Calculated properties

compound, symmetry, system, method, remark, bulk modulus [GPa]
Co1 Fe1 In1 Ti1, #216, -, DFT (PBEsol), -, 190
CaCoNiSn2, I-4m2, -, DFT (PBEsol), -, 80
Sb1 V3, #63, -, PET-OMAD-S (machine-learned potential), -, 150
Cr1 Pd6 Rh1, #123, -, PET-OMat-S (machine-learned potential), not the ground state, 110
RaSrSTe, R3m, on the lattice of BaSrSTe, DFT (PBEsol), -, 47
Fe1 Ni6 Sn1, #123, -, MACE-MPA-0 (machine-learned potential), -, 187
ordered Mg₀.₇₅Hg₀.₂₅S₀.₇₅Se₀.₂₅, #38, on the lattice of Cd3HgS3Se, DFT (r2SCAN), -, 39
Cr1 Ni2 Rh1, #123, -, PET-OMat-S (machine-learned potential), -, 193